{"formula": "low-density amorphous structure of InGaZnO4 at 5.24 grams per cubic centimetre", "case": "16 non-hydroxyl O atoms (those within 4 Å of the defect) at an O vacancy holding two H (charge +2; as one H on metal and a hydroxyl; the missing O was bonded to 1 In, 1 Ga and 1 Zn; nearest metals Ga at 1.6 Å, Zn at 2.0 Å, Zn at 3.0 Å, In at 3.0 Å and In at 3.6 Å)", "xc": "DFT (r2SCAN)", "remark": "not checked against measurements; a learned potential made the glass; without the cell's charged background, about 0.2 eV higher per unit of positive charge", "mean O 1s ΔBE (initial state, same atoms, defective minus defect-free) [eV]": 0.18}